First-principles data

Ge(100)-p(2×2) (bare surface, buckled dimers), reaction BCl3 → BCl2* + Cl*, 1.28 nm² supercell
functional: r²SCAN+rVV10
length of the new B-Ge bond in the product: 2.05 Å
length of the new Cl-Ge bond in the product: 2.21 Å